First-principles data

Crystal	Symmetry	Theory	Result
Ca₅ZnO₆	#12	hybrid DFT (HSE06)	HSE06 Fermi surface complexity factor for electrons 1; minimum eigenvalue of the electron effective mass tensor at the HSE06 level 0.40 m_e; HSE06 electron effective mass along the heaviest direction 0.43 m_e; minimum vertical separation between the two lowest conduction bands near the CBM (HSE06) 2.25 eV; assured electron complexity factor (HSE06) 1; assured electron density-of-states effective mass (HSE06) 0.41 m_e
chromatite (calcium chromate(VI))	-	hybrid DFT (HSE06)	HSE06 Fermi surface complexity factor for electrons 0.9; minimum eigenvalue of the electron effective mass tensor at the HSE06 level 1.29 m_e; HSE06 electron effective mass along the heaviest direction 1.43 m_e; minimum vertical separation between the two lowest conduction bands near the CBM (HSE06) 0.38 eV; assured electron complexity factor (HSE06) 0.9; assured electron density-of-states effective mass (HSE06) 1.32 m_e
LuScN2	R-3m	hybrid DFT (HSE06)	HSE06 Fermi surface complexity factor for electrons 4.8; minimum eigenvalue of the electron effective mass tensor at the HSE06 level 0.23 m_e; HSE06 electron effective mass along the heaviest direction 0.23 m_e; assured electron complexity factor (HSE06) 4.8; assured electron density-of-states effective mass (HSE06) 0.65 m_e
YAlN2	Pmc21	hybrid DFT (HSE06)	HSE06 Fermi surface complexity factor for electrons 1; minimum eigenvalue of the electron effective mass tensor at the HSE06 level 0.23 m_e; HSE06 electron effective mass along the heaviest direction 0.44 m_e; minimum vertical separation between the two lowest conduction bands near the CBM (HSE06) 1.31 eV; assured electron complexity factor (HSE06) 1; assured electron density-of-states effective mass (HSE06) 0.34 m_e
SrZr₂O₅	#62	hybrid DFT (HSE06)	HSE06 Fermi surface complexity factor for electrons 0.9; minimum eigenvalue of the electron effective mass tensor at the HSE06 level 0.77 m_e; HSE06 electron effective mass along the heaviest direction 1.37 m_e; minimum vertical separation between the two lowest conduction bands near the CBM (HSE06) 0.00 eV; assured electron complexity factor (HSE06) 0.9; assured electron density-of-states effective mass (HSE06) 0.91 m_e
Ag₂CdO₄	#141	hybrid DFT (HSE06)	HSE06 Fermi surface complexity factor for electrons 6.5; minimum eigenvalue of the electron effective mass tensor at the HSE06 level 0.82 m_e; HSE06 electron effective mass along the heaviest direction 10.76 m_e; minimum vertical separation between the two lowest conduction bands near the CBM (HSE06) 0.00 eV; assured electron complexity factor (HSE06) 6.5; assured electron density-of-states effective mass (HSE06) 4.12 m_e
Ca3MoN4	Pmn21	hybrid DFT (HSE06)	HSE06 Fermi surface complexity factor for electrons 1.4; minimum eigenvalue of the electron effective mass tensor at the HSE06 level 1.11 m_e; HSE06 electron effective mass along the heaviest direction 1.73 m_e; minimum vertical separation between the two lowest conduction bands near the CBM (HSE06) 0.07 eV; assured electron complexity factor (HSE06) 0.8; assured electron density-of-states effective mass (HSE06) 1.15 m_e
magnesium orthogermanate	#62	hybrid DFT (HSE06)	HSE06 Fermi surface complexity factor for electrons 1; minimum eigenvalue of the electron effective mass tensor at the HSE06 level 0.37 m_e; HSE06 electron effective mass along the heaviest direction 0.43 m_e; minimum vertical separation between the two lowest conduction bands near the CBM (HSE06) 1.52 eV; assured electron complexity factor (HSE06) 1; assured electron density-of-states effective mass (HSE06) 0.39 m_e
SnGe₃O₈	#71	hybrid DFT (HSE06)	HSE06 Fermi surface complexity factor for electrons 1; minimum eigenvalue of the electron effective mass tensor at the HSE06 level 0.23 m_e; HSE06 electron effective mass along the heaviest direction 0.31 m_e; assured electron complexity factor (HSE06) 1; assured electron density-of-states effective mass (HSE06) 0.26 m_e; smallest HSE06 direct gap between the first and second conduction bands near the band edge (up to 5 eV) 3.11 eV
Ba3ZnSb2O9	P63/mmc	hybrid DFT (HSE06)	HSE06 Fermi surface complexity factor for electrons 1; minimum eigenvalue of the electron effective mass tensor at the HSE06 level 0.33 m_e; HSE06 electron effective mass along the heaviest direction 0.34 m_e; minimum vertical separation between the two lowest conduction bands near the CBM (HSE06) 0.77 eV; assured electron complexity factor (HSE06) 1; assured electron density-of-states effective mass (HSE06) 0.32 m_e
MgHfN₂	#141	hybrid DFT (HSE06)	HSE06 Fermi surface complexity factor for electrons 1.5; minimum eigenvalue of the electron effective mass tensor at the HSE06 level 0.20 m_e; HSE06 electron effective mass along the heaviest direction 1.28 m_e; minimum vertical separation between the two lowest conduction bands near the CBM (HSE06) 2.26 eV; assured electron complexity factor (HSE06) 1.5; assured electron density-of-states effective mass (HSE06) 0.36 m_e
Sr3Ga4O9	P-1	hybrid DFT (HSE06)	HSE06 Fermi surface complexity factor for electrons 1; minimum eigenvalue of the electron effective mass tensor at the HSE06 level 0.37 m_e; HSE06 electron effective mass along the heaviest direction 0.40 m_e; minimum vertical separation between the two lowest conduction bands near the CBM (HSE06) 1.98 eV; assured electron complexity factor (HSE06) 1; assured electron density-of-states effective mass (HSE06) 0.39 m_e
tetragonal double perovskite Sr₂GaSbO₆	-	hybrid DFT (HSE06)	HSE06 Fermi surface complexity factor for electrons 1; minimum eigenvalue of the electron effective mass tensor at the HSE06 level 0.27 m_e; HSE06 electron effective mass along the heaviest direction 0.30 m_e; assured electron complexity factor (HSE06) 1; assured electron density-of-states effective mass (HSE06) 0.29 m_e; smallest HSE06 direct gap between the first and second conduction bands near the band edge (up to 5 eV) 4.01 eV
Ti3SnO8	P2	hybrid DFT (HSE06)	HSE06 Fermi surface complexity factor for electrons 1.2; minimum eigenvalue of the electron effective mass tensor at the HSE06 level 0.84 m_e; HSE06 electron effective mass along the heaviest direction 3.17 m_e; minimum vertical separation between the two lowest conduction bands near the CBM (HSE06) 0.40 eV; assured electron complexity factor (HSE06) 1.2; assured electron density-of-states effective mass (HSE06) 1.61 m_e
Zn2GaPN4	I-4	hybrid DFT (HSE06)	HSE06 Fermi surface complexity factor for electrons 1; minimum eigenvalue of the electron effective mass tensor at the HSE06 level 0.31 m_e; HSE06 electron effective mass along the heaviest direction 0.35 m_e; minimum vertical separation between the two lowest conduction bands near the CBM (HSE06) 0.75 eV; assured electron complexity factor (HSE06) 1; assured electron density-of-states effective mass (HSE06) 0.32 m_e